[rev-vdW-DF2] Ir(C2H4)2(acac) adsorbed on Ir(111), acac: acetylacetonate: length of the longest C-O bond within the adsorbed species = 1.43 angstrom
[rev-vdW-DF2] Ru(tmm)(CO)3 adsorbed on Ru(0001), tmm: trimethylenemethane (remark: some starts fell apart, so it may be short-lived): length of the longest C-O bond within the adsorbed species = 1.21 angstrom